Calculated properties

Formula & System & Theory & Remark & Result \\
\hline
SiOCH model surface of methylated a-SiO2 (2.8 Si-CH3/nm², 1.4 OH/nm²) & reaction O-H* + WF6 → O-WF5* + HF, 1.45 nm² periodic slab, gas held at 10 Pa & transition-state theory on optB88-vdW//r2SCAN+rVV10 & r2SCAN+rVV10 missed its lab check on sticking probabilities; one patch of a glass that a learned potential made; the slab may have a lower form & Arrhenius activation energy of the reaction from the adsorbed state (250 °C) 0.91 eV; log10 of the rate constant of the reaction from the adsorbed state in s⁻¹ (250 °C) 2.4; log10 of the reverse rate constant in s⁻¹ (250 °C) 3.7; log10 of the reaction probability per collision (250 °C) -8.3 \\
amorphous InGaZnO4 & O atom (bonded to 2 In and 1 Ga; 3.75 Å from the defect) at interstitial H (charge -1; as H on metal; nearest metals Zn at 1.6 Å, Zn at 1.7 Å, Zn at 3.0 Å, Ga at 3.1 Å and Zn at 3.2 Å) & HSE06 on r2SCAN geometries & such values missed their lab check; a learned potential made the glass; usually not the lowest form at this charge & quadrupole coupling C_Q of ¹⁷O 4.24 MHz \\